Q: What does MACE-MPA-0 (machine-learned potential) give for trigonal Pb₆S₅Se (P3̄m1)?
A: The Hill shear modulus is 24.32 GPa, the VRH-averaged elastic modulus E is 62.53 GPa, the C11 is 79.30 GPa, the C12 is 28.32 GPa, the C13 is 38.32 GPa and the C33 is 69.59 GPa.

Q: What does PBEsol give for the (110) surface of δ-TiH2 (Fm-3m) (6.2 Å film)?
A: The film thickness measured between the outermost atomic centers is 4.871 Å and the shortest interatomic contact is 1.778 Å.

Q: What does r2SCAN give for the orthorhombic Co₂PdNi (110) surface (Pmmm) (slab thickness = 6.2 Å)?
A: The N(E) within ~0.2 eV of E_F is 0.821 states/eV per atom, the electron spin polarization in an energy window around E_F is -69.18 % and the largest atomic spin magnetic moment is 2.062 Bohr magnetons.

Q: What does PET-OMAD-S (machine-learned potential) give for Bi_{Ge} (next to 2 Ge, 2 Ni and 4 Pd) in monoclinic PdNiGeSi (Pm) (1 out of 8)?
A: The substitution energy E_sub is 1.35 eV.